Computed values

In5GaP5As (Pmm2) by HSE06 hybrid DFT => theoretical widest DOS gap near the Fermi level EF 1.261 eV, theoretical energy of the lowest unoccupied state relative to the highest occupied state 1.261 eV
Ca2LaInSeS3 (Pm) by HSE06 hybrid DFT => hole effective mass (harmonic mean over directions) 0.474 m_e, excess enthalpy over a mechanical mixture of P2/m Ca2LaInSe4 and P2/m Ca2LaInS4 1.100 meV per atom
CrCuAl (P4/nmm) by HSE06 hybrid DFT => theoretical VBM–CBM gap 0.00 eV
Ba2Pd4Zn3Ga (P-4m2), neutral Zn vacancy (4-fold site), 30-atom cell by SG4 => DOS near EF (about ±0.4 eV) 0.453 states/eV per atom